According to RPBE on rescaled r²SCAN geometries, a free-standing (010) slab, 0.31 nm thick, of RhSi (Pnma, #62) ([001] transport, 2 ML slab, 300 K) (remark: not checked against measurements; very sensitive to the Fermi level) has a ballistic conductance normalised to width of 1.90 G₀/nm, a G_ballistic/A of 0.472 ×10¹⁵ S/m², a ballistic conductance per area normalized to the bulk value of 2.08 and a CRTA conductivity divided by the bulk value at identical τ of 2.10.
According to PBEsol + non-self-consistent spin-orbit coupling on rescaled r²SCAN geometries, a free-standing (111) slab, 0.71 nm thick, of Ag (Fm-3m, #225) ([10-1] transport, 3 ML slab, 300 K) (remark: not checked against measurements) has a conductance per unit width in the ballistic limit (Fermi energy shifted by -0.2 eV) of 8.57 G₀/nm, a conductance per unit width in the ballistic limit (Fermi energy shifted by -0.1 eV) of 8.74 G₀/nm, a conductance per unit width in the ballistic limit (Fermi energy shifted by +0.1 eV) of 9.17 G₀/nm and a conductance per unit width in the ballistic limit (Fermi energy shifted by +0.2 eV) of 9.10 G₀/nm.
According to RPBE on rescaled r²SCAN geometries, a free-standing (100) slab, 0.8 nm thick, of Al (Fm-3m, #225) ([001] transport, 4 ML slab, 300 K) (remark: not checked against measurements) has a conductance per unit width in the ballistic limit (Fermi energy shifted by -0.2 eV) of 15.3 G₀/nm, a conductance per unit width in the ballistic limit (Fermi energy shifted by -0.1 eV) of 15.9 G₀/nm, a conductance per unit width in the ballistic limit (Fermi energy shifted by +0.1 eV) of 16.6 G₀/nm and a conductance per unit width in the ballistic limit (Fermi energy shifted by +0.2 eV) of 16.7 G₀/nm.
According to r2SCAN, a free-standing (110) slab, 0.47 nm thick, of Nb (Im-3m, #229) ([1-1-1] transport, 2 ML slab, 300 K) (remark: not checked against measurements) has a conductance per unit width in the ballistic limit (Fermi energy shifted by -0.2 eV) of 9.36 G₀/nm, a conductance per unit width in the ballistic limit (Fermi energy shifted by -0.1 eV) of 9.87 G₀/nm, a conductance per unit width in the ballistic limit (Fermi energy shifted by +0.1 eV) of 9.71 G₀/nm and a conductance per unit width in the ballistic limit (Fermi energy shifted by +0.2 eV) of 9.62 G₀/nm.